{"compound": "Mg3N2 (trimagnesium dinitride)", "space_group": "R-3c", "system": "(11-20) surface, film thickness 5.4 Å", "method": "LDA", "EA [eV]": 2.3}
{"compound": "CdHgSSe", "space_group": "P3m1", "system": "(11-20) surface, 6.3 Å film", "method": "PBEsol", "EA [eV]": 4.3}
{"compound": "In2NAs(110)", "space_group": "Pmc21", "system": "film thickness 13.5 Å", "method": "r²SCAN+SOC", "EA [eV]": 4.7}
{"compound": "LiMnF4(010)", "space_group": "P21/c", "system": "film thickness 4.6 Å", "method": "LDA+U", "EA [eV]": 5.6}
{"compound": "Ge3SSeTe", "space_group": "Cm", "system": "(010) surface, 4.0 Å film", "method": "r²SCAN+rVV10", "EA [eV]": 3.9}
{"compound": "NiO2 (nickel(IV) oxide)", "space_group": "R-3m", "system": "two-dimensional crystal, 2-layer", "method": "rVV10", "EA [eV]": 7.2}
{"compound": "CaSnO3", "space_group": "R-3", "system": "(11-20) surface, 5.5 Å film", "method": "r²SCAN+rVV10", "EA [eV]": 3.5}
{"compound": "YClBr2", "space_group": "C2/m", "system": "two-dimensional crystal, 1L nanosheet", "method": "HSE06+D3(BJ)", "EA [eV]": 3.0}
{"compound": "Sn4GeS5Se5", "space_group": "Cm", "system": "two-dimensional crystal, 1L nanosheet", "method": "HSE06+D3", "remark": "doubtful", "EA [eV]": 5.3}
{"compound": "Cd2STe", "space_group": "R3m", "system": "(11-20) surface, 6.5 Å film", "method": "PBEsol", "EA [eV]": 4.0}
{"compound": "AlBP2(100)", "space_group": "Pmn21", "system": "film thickness 15.5 Å", "method": "r2SCAN", "EA [eV]": 3.8}
{"compound": "NaHF2", "space_group": "Pnnm", "system": "(001) surface, 5.2 Å film", "method": "SCAN", "EA [eV]": 1.0}
{"compound": "HCdOF", "system": "film, in (010) orientation,, thickness ≈ 11 Å, indices referred to the ordered cell", "method": "PBEsol+D3(BJ)", "EA [eV]": 4.8}
{"compound": "NaSnBr3 (sodium tin tribromide)", "space_group": "Cmc21", "system": "two-dimensional crystal, 1L nanosheet", "method": "HSE06", "EA [eV]": 3.7}
{"compound": "SrZn2F6(11-20)", "space_group": "P-31m", "system": "film thickness 8.0 Å", "method": "PBEsol", "EA [eV]": 3.4}
{"compound": "InGaNAs", "space_group": "Pmc21", "system": "(110) surface, 9.9 Å film", "method": "LDA", "EA [eV]": 4.7}